## tantalum disilicide (TaSi2) [P6222, hexagonal], neutral V_Ta, Ta chemical potential set to that of the pure element
r2SCAN results
remark: not checked against measurements
ΔE_f: 3.4 eV